Q: What does r²SCAN give for Pd$_{8}$Al$_{2}$B (C2/m, #12)?
A: The average volume per atom is 14 A^3/atom.

Q: What does r²SCAN give for YPd$_{4}$Sn (C2/m, #12)?
A: The average volume per atom is 18 A^3/atom.

Task: estimate the r²SCAN result for HfPtAu (P4/nmm, #129).
Answer: average volume per atom 18 A^3/atom

Task: estimate the r²SCAN result for Sr2Rh3AgSb4 (P-4m2).
Answer: average volume per atom 23 A^3/atom

Task: estimate the r²SCAN result for LaPdAl (P$\bar{6}$2m, #189).
Answer: average volume per atom 22 A^3/atom

Task: estimate the r²SCAN+rVV10 result for ZrSe$_{2}$Br$_{2}$ (C2/m, #12).
Answer: average volume per atom 28 A^3/atom

Task: estimate the r²SCAN result for Zr$_{13}$Co$_{2}$ (P$\bar{1}$, #2).
Answer: average volume per atom 22 A^3/atom

Q: What does r²SCAN give for Ba$_{3}$LaAg$_{4}$ (Pm, #6)?
A: The average volume per atom is 34 A^3/atom.